optB86b-vdW on r2SCAN geometries predicts that interstitial Rh in TiSi2 (space group Fddd) (remark: not checked against measurements) has a solution energy (against bulk Rh) of 1.55 eV.

transition-state theory on optB88-vdW//r2SCAN+rVV10 predicts that the reaction OctPO3H2 → C8H18O3P* + H* (by O-H scission; OctPO3H2 = octylphosphonic acid) on clean ruthenium (0001) surface (in-plane cell area 1.57 nm², pressure of the gas 10 Pa) (remark: r2SCAN+rVV10 missed its lab check on sticking probabilities; crowded by its periodic images) has a log10 of the net rate per site in s⁻¹, ignoring competing reactions (150 °C) of 4.3, a log10 of the net rate per site in s⁻¹, ignoring competing reactions (250 °C) of 4.2, a log10 of the net rate per site in s⁻¹, ignoring competing reactions (350 °C) of 4.2 and a log10 of the net rate per site in s⁻¹, ignoring competing reactions (450 °C) of 4.1.

CCSD(T)//PBE0-D3(BJ) gives the gas-phase reaction ScBr3 + H2O → ScBr2(OH) + HBr (remark: not checked against measurements; the saddle lies below the separated products; the reactants first form a complex; the barrier from the reactants' complex may be much higher) an activation enthalpy at 298 K (one step, from separated reactants) of -32.0 kJ/mol.

r²SCAN gives a single vacancy ($\mathrm{V_{Ge}}$) in alpha-germanium (0 charge state, lattice parameters fixed at experimental values) (remark: the ground state's spin is unsure) a Bader charge of Ge (one atom 2.0 Å from the defect's centre) of 0.03 e, a Bader charge of Ge (mean over 3 atoms 2.1 Å from the defect's centre) of 0.05 e, a Bader charge of Ge (mean over 12 atoms 3.9 Å from the defect's centre) of -0.01 e and a Bader charge of Ge (one atom 4.7 Å from the defect's centre) of -0.01 e.

transition-state theory on rev-vdW-DF2//r2SCAN+rVV10 gives the reaction O-H* + Hf(NMe2)4 → O-Hf(NMe2)3* + HNMe2 (Hf(NMe2)4 = tetrakis(dimethylamido)hafnium) on amorphous TiO$_2$ surface bearing 4.1 OH groups per nm² (in-plane cell area 1.46 nm², pressure of the gas 10 Pa) (remark: not checked against measurements; one patch of a glass that a learned potential made) a Arrhenius activation energy of desorption of the gaseous product (250 °C) of 1.11 eV and a log10 of the rate constant of desorption of the gaseous product in s⁻¹ (250 °C) of 7.3.

PBE0-D3(BJ) predicts that the gas-phase reaction Ti(OEt)4 → TiH(OEt)3 + MeCHO (remark: not checked against measurements; the saddle lies below the separated products) has an activation enthalpy at 298 K (one step) of 210.2 kJ/mol and an activation entropy at 298 K and 1 bar (one step) of -13 J/(mol K).

PBE0-D3(BJ) on r2SCAN+rVV10 geometries predicts that one triplet O2 molecule in amorphous phase of SiO$_2$ (lowest-energy site in one cell, centered 2.94 Å from the nearest atom of the pristine glass, shortest O–O contact 2.97 Å) (remark: not checked against measurements; a learned potential made the glass; the search can miss sites where the gas takes an electron or reacts) has a solution energy (from the free gas, negative if bound) of -0.18 eV.

HSE gives a Si dangling bond (backed by three Si, a centre of the Pb family) near the interface of Si(110)/SiO$_2$ interface, model 2 (2.2 Å from interface 2 on the Si side) (remark: one site in one model; this method failed its lab check) a vertical level above valence band of Si (charge +1 to 0) of 0.59 eV, a relaxation energy after the vertical transition (charge +1 to 0) of 0.36 eV, a vertical level above valence band of Si (charge 0 to +1) of -0.14 eV, a relaxation energy after the vertical transition (charge 0 to +1) of 0.36 eV and a mass-weighted displacement ΔQ between the charge states (+1/0) of 3.1 amu^½ Å.

DD-PBE0 predicts that a single water molecule incorporated molecularly or as two hydroxyl groups in amorphous InGaZnO$_4$ with a low density of 5.24 g cm⁻³ (at a site beside a void where it rests at charge 0 as two hydroxyls, with O bonded to Zn at 1.99 Å, Zn at 2.04 Å, In at 2.25 Å, and O bonded to Zn at 2.02 Å, In at 2.18 Å) (remark: a learned potential made the glass; not checked against measurements, and a related check on crystals missed; one site in one model) has an energy as two hydroxyls less that as the whole molecule of -0.09 eV.

r2SCAN + T-matrix and Boltzmann transport predicts that Hf on Si's site in diamond cubic Si (space group Fd-3m) (neutral, Hf relaxed off the site, 1e20 defects/cm³) (remark: this method missed its lab check) has a mean phonon-defect scattering rate (1 THz) of 4.7 ns⁻¹, a mean phonon-defect scattering rate (1.5 THz) of 22 ns⁻¹, a mean phonon-defect scattering rate (2 THz) of 160 ns⁻¹, a mean phonon-defect scattering rate (3 THz) of 140 ns⁻¹, a mean phonon-defect scattering rate (4 THz) of 190 ns⁻¹ and a mean phonon-defect scattering rate (6 THz) of 150 ns⁻¹.

a collision-limit estimate on r2SCAN-D4//PBE0-D3(BJ) gives the gas-phase reaction AsBr3 → AsBr2 + Br (remark: not checked against measurements) a log10 of an upper bound on the high-pressure rate constant in s⁻¹ (200 °C) of -10.5, a log10 of an upper bound on the high-pressure rate constant in s⁻¹ (300 °C) of -5.7 and a log10 of an upper bound on the high-pressure rate constant in s⁻¹ (400 °C) of -2.4.

transition-state theory on r2SCAN+rVV10 (no better than guessing on published processes) predicts that the initial uptake of bis(diethylamino)silane after the inhibitor (dimethylamino)trimethylsilane (100 Pa; a full layer wherever it stays) on clean W(110) vs. a-Si$_3$N$_4$, σ(NH$_2$) = 4.3 nm⁻², σ(NH) = 4.3 nm⁻² (p$_{precursor}$ = 10 Pa) (remark: this method missed its lab check on sticking probabilities; first steps on ideal surfaces, not a film's selectivity; one patch of a glass that a learned potential made; the slab has a lower form; this approach missed its lab check on selectivity; uptake on W(110) is rough) has a log10 of the uptake rate on W(110) over that on Si3N4 (150 °C) of 9.5, a log10 of the uptake rate on W(110) over that on Si3N4 (250 °C) of 7.7 and a log10 of the uptake rate on W(110) over that on Si3N4 (350 °C) of 6.4.

r2SCAN+rVV10//rev-vdW-DF2 predicts that the elementary step RhCl₃* + AlI₂* → AlClI₂* + RhCl₂* on Al/Rh-terminated RhAl(110) (remark: the same calculation in rev-vdW-DF2 missed its lab check; a pose with a barely broken bond is lower; close to its periodic image, so may depend on the cell's size) has an activation barrier from the separately adsorbed reactants of 0.47 eV.

r²SCAN predicts that cubic rocksalt (B1) Al$_{0.67}$Sc$_{0.33}$N with 16.7% yttrium substitution on the cation sublattice (fully relaxed, single Al$_{24}$Sc$_{16}$Y$_8$N$_{48}$ SQS) (remark: the same calculation in r2SCAN+rVV10 missed its lab check) has an energy relative to the wurtzite phase of 139.3 meV per formula unit.

r2SCAN+rVV10 gives the reaction Ge-O + H2O → Ge-OH + H-O of one molecule with one Ge-O bond in amorphous phase of GeO$_2$ (at the saddle point, for one site chosen for a low-lying TS (bond length 1.75 Å, attacked Ge neighbors: 4 O, leaving O neighbors: 2 Ge, Ge–O–Ge angle: 126°)) (remark: a learned potential made the glass) an imaginary wavenumber with the rest of the glass held still of 1046 cm-1, a distance from the attacked Ge to the leaving O of 2.04 Å, a distance from the attacked Ge to the molecule's O of 1.85 Å, a distance from the molecule's O to the transferred H of 1.18 Å and a distance from the leaving O to the transferred H of 1.27 Å.

r2SCAN-D4//ωB97X-D3(BJ) gives the reaction SiCl$_2$BrI(g) + e⁻ → SiCl$_2$I(g) + Br⁻(g) (remark: not checked against measurements) a thermochemical threshold energy at 0 K of 0.36 eV.

RPBE//r2SCAN+rVV10 predicts that the reaction Br* + H* → HBr(g) (recombinative desorption) at two neighbouring atoms of a step's edge (Si-Br and Ge-H) on otherwise H-covered Si(001)-(2×1) with SB steps (nonrebonded) (4.73 nm² supercell) (remark: r2SCAN+rVV10 missed its lab check on barriers; a spin crossing wasn't calculated; a state with two lone dangling bonds may have a lower, spin-polarized form; its electronic state is in doubt; no saddle was found) has an activation barrier of 2.22 eV.

RPBE//rev-vdW-DF2 predicts that cyclo[CH(O)CH$_2$CH$_2$CHCHCH]* + O* → cyclo[CH(O)CH$_2$CHCHCHCH]* + OH* on Mo(110) (remark: not checked against measurements) has a reaction energy (each species adsorbed separately) of 0.71 eV.

RPBE on r2SCAN geometries predicts that substitutional V on the Rh site at the (111) intrinsic stacking fault in Rh (rhodium) (space group Fm$\bar{3}$m, cubic) (remark: not checked against measurements) has a segregation energy (on the site nearest the fault plane, negative if bound) of -0.142 eV.

GGA-PBEsol predicts that wurtzite-structure AlN with 16.7% of its cation sites occupied by B (uniform switching path through layered-hexagonal, (0001) film, ε$_{biax}$ = -2%, one quasirandom Al$_{40}$B$_8$N$_{48}$ cell) (remark: not checked against measurements) has a switching barrier of 433.9 meV per formula unit and an energy of the reversed state relative to the start, with the dopants left in place of 1.0 meV per formula unit.

harmonic transition-state theory on optB88-vdW//rev-vdW-DF2 predicts that the reaction SiI2N(CH3)2* → N(CH3)2* + SiI2* on Si-terminated hexagonal MoSi2(10-11) (remark: the same calculation in rev-vdW-DF2 missed its lab check on barriers; the barrier may be too low, as DFT didn't follow the whole path) has a log10 of the forward rate constant in s⁻¹ (200 °C) of 9.9, a log10 of the forward rate constant in s⁻¹ (300 °C) of 10.4 and a log10 of the forward rate constant in s⁻¹ (400 °C) of 10.9.

PBEsol on r2SCAN geometries gives slip by 1/2[1$\bar{1}$0] on the (111) plane in BAs (boron arsenide) (space group F$\bar{4}$3m, cubic) (on the shuffle plane) (remark: not checked against measurements) a unstable stacking fault energy (also relaxed sideways) of 2732 mJ/m².

LAK on r2SCAN geometries predicts that an O atom (bonded to 2 In and 1 Zn at 1.91 to 2.10 Å) in amorphous In-Zn mixed oxide with a molar In-to-Zn ratio of 1:1 (quenched, defect-free, sample ID 4) (remark: such values missed their lab check; a learned potential made the glass) has a quadrupole coupling C_Q of ¹⁷O of 3.57 MHz.

PBEsol + Landauer transport gives the asymmetric 61.9° grain boundary (1 -5 5)/(-7 -1 1) (Σ17) in CsCl-type OsAl (remark: the same calculation in r2SCAN missed its lab check on pure metals' clean boundaries; a form of nearly equal energy has another resistance) a specific resistance of 1.84 fΩ m², a mean electron reflection probability (incident from the (1 -5 5) grain) of 72.0 %, a mean electron reflection probability (incident from the (-7 -1 1) grain) of 70.0 % and a Landauer conductance per area of 0.3856 ×10¹⁵ S/m².